formula, space group, system, functional, remark, result
HfO2, Pca21, "Al on Hf's site next to Ti on Hf's site, in its lowest form at each charge", DD-r2SCAN, the pair may not be bound; the supercell may bias an open shell's anisotropy; not checked against measurements, "slope of the formation energy with tensile biaxial strain in the (001) plane (charge -2, Fermi level at the valence band top) -12 meV/%; slope of the formation energy with tensile strain under uniaxial stress along [100] (charge -2, Fermi level at the valence band top) -16 meV/%"
MgO, -, "complex of Ti on the Mg site and Sc on the Mg site, most stable configuration of each charge state", DD-r2SCAN, the pair may not be bound; the supercell may bias an open shell's anisotropy; not checked against measurements, "slope of the formation energy with tensile biaxial strain in the (001) plane (charge +2, Fermi level at the valence band top, minimum over orientations) -152 meV/%; slope of the formation energy with tensile biaxial strain in the (001) plane (charge +2, Fermi level at the valence band top, maximum over orientations) -122 meV/%; slope of the formation energy with tensile strain under uniaxial stress along [110] (charge +2, Fermi level at the valence band top, minimum over orientations) -74 meV/%; slope of the formation energy with tensile strain under uniaxial stress along [110] (charge +2, Fermi level at the valence band top, maximum over orientations) -57 meV/%"
α-Al2O3, R-3c, "complex of Zn on the Al site and F on the O site, most stable configuration of each charge state", DD-r2SCAN, the supercell may bias an open shell's anisotropy; not checked against measurements, "slope of the formation energy with tensile biaxial strain in the (001) plane (charge +1, Fermi level at the valence band top) -127 meV/%; slope of the formation energy with tensile strain under uniaxial stress along [100] (charge +1, Fermi level at the valence band top, minimum over orientations) -71 meV/%; slope of the formation energy with tensile strain under uniaxial stress along [100] (charge +1, Fermi level at the valence band top, maximum over orientations) -14 meV/%"
β-Ga2O3, C2/m, "Ca on Ga's site next to Si on Ga's site, in its lowest form at each charge", HSEsol, the supercell may bias an open shell's anisotropy; not checked against measurements, "slope of the formation energy with tensile biaxial strain in the (001) plane (charge +1, Fermi level at the valence band top) -167 meV/%; slope of the formation energy with tensile strain under uniaxial stress along [100] (charge +1, Fermi level at the valence band top) -46 meV/%"
α-quartz O2Si, P3_221, "complex of a missing Si atom and Ge on the Si site, most stable configuration of each charge state", DD-r2SCAN, depends on the cell's size; the supercell may bias an open shell's anisotropy; not checked against measurements, "slope of the formation energy with tensile biaxial strain in the (001) plane (charge -1, Fermi level at the valence band top) 199 meV/%; slope of the formation energy with tensile strain under uniaxial stress along [100] (charge -1, Fermi level at the valence band top, minimum over orientations) -58 meV/%; slope of the formation energy with tensile strain under uniaxial stress along [100] (charge -1, Fermi level at the valence band top, maximum over orientations) 308 meV/%"